Calculated properties

hydroxylated monoclinic HfO2(-111), with 2.3 terminal OH and 2.3 bridging OH per nm², after 3.1 exchanges per nm² of OH for Cl, one impact of a neutral 25 eV Ar atom, incident along the normal, on a line that passes 0.33 Å from Hf 1.4 Å below the top and 1.66 Å from O 0.9 Å below the top, slab at 0 K, depths below the host's highest atom, negative above it
functional: r2SCAN molecular dynamics
remark: one trajectory, not a mean
total kinetic energy of the slab atoms after 38 fs: 10.85 eV
total kinetic energy of the slab atoms after 47 fs: 9.32 eV
total kinetic energy of the slab atoms after 56 fs: 7.07 eV
total kinetic energy of the slab atoms after 65 fs: 5.31 eV
total kinetic energy of the slab atoms after 83 fs: 5.28 eV
total kinetic energy of the slab atoms after 92 fs: 4.54 eV

TiN(100) surface without adsorbates, one impact of a neutral 50 eV Ar atom, incident at 30° from the normal, on a line that passes 0.06 Å from N at the top and 1.98 Å from Ti 0.2 Å below the top, slab at 0 K, depths below the host's highest atom, negative above it
functional: r2SCAN molecular dynamics
remark: one trajectory, not a mean
total kinetic energy of the slab atoms after 26.3 fs: 7.01 eV
total kinetic energy of the slab atoms after 27.5 fs: 9.50 eV
total kinetic energy of the slab atoms after 62.8 fs: 17.16 eV
total kinetic energy of the slab atoms after 150.7 fs: 13.32 eV
total kinetic energy of the slab atoms after 193.5 fs: 12.77 eV
total kinetic energy of the slab atoms after 219.7 fs: 9.99 eV

reconstructed, unterminated β-Si3N4(0001) slab, one impact of a neutral 50 eV Ar atom, incidence along the surface normal, impact parameter 1.78 Å with respect to N at 0.8 Å depth and 0.46 Å with respect to Si at 1.9 Å depth, surface temperature 0 K, depth counted downward from the top host atom
functional: r2SCAN molecular dynamics
remark: one trajectory, not a mean
total kinetic energy of the slab atoms after 0.8 fs: 0.00 eV
total kinetic energy of the slab atoms after 5 fs: 0.00 eV
total kinetic energy of the slab atoms after 9.2 fs: 0.02 eV
total kinetic energy of the slab atoms after 13.5 fs: 0.23 eV
total kinetic energy of the slab atoms after 18.1 fs: 1.90 eV
total kinetic energy of the slab atoms after 20.3 fs: 6.45 eV

H-saturated Si(111) (one H per top Si) after 5.2 nm⁻² of exchange, Cl replacing H, one impact of a neutral 50 eV Ar atom, target at 0 K, bombarded at normal incidence, line of incidence 1.16 Å from Cl (2.0 Å above the surface) and 1.16 Å from Si (0.1 Å deep), depth zero at the highest host atom, negative on the vacuum side
functional: r2SCAN molecular dynamics
remark: one trajectory, not a mean
total kinetic energy of the slab atoms after 23.3 fs: 10.23 eV
total kinetic energy of the slab atoms after 28.7 fs: 14.24 eV
total kinetic energy of the slab atoms after 77.5 fs: 20.45 eV
total kinetic energy of the slab atoms after 195.4 fs: 12.02 eV
total kinetic energy of the slab atoms after 332.3 fs: 11.50 eV
total kinetic energy of the slab atoms after 443.6 fs: 9.97 eV